DFT results

[r2SCAN] ScGe2SbTe5 (P3m1), +1.5% biaxial strain in the (0001) plane, other dimensions held: hole mass (harmonic mean over directions) = 0.118 m_e
[r2SCAN] tetragonal Ba2 Hf1 O6 Pb1 (P4/mmm, No. 123), -2.4% uniaxial strain along [001] (remark: doubtful): hole mass (harmonic mean over directions) = 0.592 m_e
[LDA] trigonal ordered In0.5Sc0.5N (P3m1, No. 156), +2% uniaxial strain along [1-100] (remark: doubtful): hole mass (harmonic mean over directions) = 0.705 m_e
[PBEsol] cubic Al1 Bi1 O6 Pb2 (Fm-3m, No. 225), at 8 GPa: hole mass (harmonic mean over directions) = 0.769 m_e